DFT results

crystal	symmetry	case	method	typical nearest-neighbour Ir–Ir separation [Å]	typical dNN(Ir→Cu) [Å]	typical nearest-neighbour Cu–Cu separation [Å]
Cu	Fm3̄m, cubic	randomly placed Ir atoms on Cu sites, 2.9 per 100 lattice sites	GGA-PBEsol	3.97	2.54	2.50